Computed values

We ran vdW-DF2 on C3 In5 N1 [P6_3mc] (-1.5% biaxial strain in the (10-10) plane) and found that its calculated energy band gap is 0.00 eV.
When Co3 Mo1 Ru4 [Cmm2] (at 3 GPa) is calculated with r2SCAN, the density of electronic states g(E) within roughly 0.2 eV on either side of the Fermi level is 0.968 states/eV per atom, the DOS spin polarization near E_F is -6.00 % and the maximum site-projected spin moment is 1.417 μB.
When chromium titanium aluminum carbide (TiCr2AlC2) [P6_3/mmc] (-1% uniaxial strain along [0001]) is calculated with PBEsol, the density of electronic states g(E) within roughly 0.4 eV on either side of the Fermi level is 0.671 states/eV per atom, the DOS spin polarization near E_F is 16.52 %, the maximum site-projected spin moment is 0.674 μB, the strain energy E_s is 0.907 meV per atom and the σ (uniaxial, tension positive) is -3.003 GPa.
We ran HISS on C10H9NO2 [P2_1] (at 4 GPa) and found that its calculated energy band gap is 4.04 eV.
When Ca2 O4 Ti1 [P4_122] is calculated with rigid-ion Morse (force field), the min. optical phonon freq. at Γ (imag. as negative) is 105.3 cm⁻¹.
When C22H14N2 [P2_1/c] (at 3 GPa) is calculated with HISS, the calculated energy band gap is 2.80 eV.
When W4Ni [I4/m] is calculated with MACE-MPA-0 (machine-learned potential), the average volume per atom is 15.2 A^3/atom.
We ran HSE12 on Cd1 Mg4 O6 Zn1 [C2] (+2% uniaxial strain along [010]) and found that its calculated smallest valence-to-conduction band gap at the same k-point is 4.496 eV.
When Ge2 H6 O2 S1 [Cmcm] is calculated with LDA, the calculated smallest valence-to-conduction band gap at the same k-point is 3.045 eV.
We ran PBEsol on MoNiAg2Al6 [Amm2] (at 9 GPa) and found that its average volume per atom is 13.9 A^3/atom.
We ran mBJ on Ag2Bi2ZrO4Se2 [I4/mmm] (-1.5% biaxial strain in the (001) plane) and found that its conduction-band effective mass is 0.32 m_0.
When Co2 Pt1 Si3 Ti3 [Cm] (+1% uniaxial strain along [001]) is calculated with PBEsol, the density of electronic states g(E) within roughly 0.2 eV on either side of the Fermi level is 0.703 states/eV per atom, the strain energy E_s is 0.686 meV per atom and the σ (uniaxial, tension positive) is 1.670 GPa.
We ran r2SCAN on Hg1 Se2 Te2 Zn3 [Amm2] and found that its conduction-band effective mass is 0.08 m_0.
We ran HISS on Cu3 Ti1 [Pm-3m] (on the lattice of TiPd3) and found that its calculated energy band gap is 0.00 eV.
We ran SOGGA on FeSe2I [C2/m] and found that its net magnetization is 0.00 Bohr magnetons per atom.
We ran PBEsol on Cs1 O8 Sc1 Te2 [P-3m1] and found that its calculated energy band gap is 2.53 eV.
We ran LDA on CrMnSe4 [C2/m] and found that its calculated energy band gap is 0.00 eV.
When B6 C1 Na1 [Amm2] (+3% biaxial strain in the (001) plane) is calculated with HSE06, the maximum first-shell B–neighbour separation r_max is 1.952 Å and the out-of-plane strain ε_⊥ for the (001) orientation is -0.731 %.
When Fe1 Mn3 Pd4 [P4/mmm] is calculated with PET-OMat-S (machine-learned potential) (remark: not the ground state; without LO-TO splitting), the maximum zone-center phonon frequency (no LO-TO splitting) is 225 cm⁻¹.
When Al1 Ga1 N2 [Cm] (-0.75% biaxial strain in the (100) plane) is calculated with AM05, the orientationally averaged effective hole mass (harmonic average) is 0.638 m_0.
We ran TM on La1 Si8 Zr7 [Cm] and found that its density of electronic states g(E) within roughly 0.4 eV on either side of the Fermi level is 0.392 states/eV per atom.
When BaAl2GeO6 [R-3] is calculated with PBEsol, the average volume per atom is 13.1 A^3/atom.
When CHI3 [P63] (at 3 GPa) is calculated with rVV10, the conduction-band effective mass is 0.56 m_0.
We ran r²SCAN+D3(BJ)-ATM on Cl5 H1 Si2 [P2_1/c] and found that its conduction-band effective mass is 2.26 m_0.
When Sn3Zr2SSe9 [P3m1] is calculated with rev-vdW-DF2 (remark: doubtful: the gap is so narrow that the bands may be inverted), the orientationally averaged effective hole mass (harmonic average) is 0.284 m_0.
We ran PBEsol on Au1 Rh1 Zr1 [I4mm] and found that its E_f is -0.68 eV atom⁻¹.
We ran HSE06 on Ge1 Si3 [P3m1] (on the lattice of SnSi3) and found that its calculated smallest valence-to-conduction band gap at the same k-point is 1.075 eV.
When PtS2 [R-3m] (at 2 GPa) is calculated with LDA, the calculated smallest valence-to-conduction band gap at the same k-point is 0.994 eV.
When Hf1 Se10 Sn4 [P-3m1] (-3% uniaxial strain along [1-100]) is calculated with rev-vdW-DF2, the average volume per atom is 25.7 A^3/atom.
When Ni2 Np1 Si2 [I4/mmm] (+2.25% biaxial strain in the (110) plane, other dimensions held) is calculated with r2SCAN (remark: doubtful: the result may have an error that comes from the set-up or the analysis), the maximum site-projected spin moment is 3.542 μB.
When C28H14Cl2N4 [P-1] is calculated with HSE06+D3(BJ) (remark: doubtful: the k-mesh, or the interpolation on it, may be too coarse), the calculated energy band gap is 0.25 eV.
We ran MACE-MPA-0 (machine-learned potential) on Ba2 O6 Sn1 Ta1 [P4/mmm] and found that its bulk modulus B_0 is 99 GPa.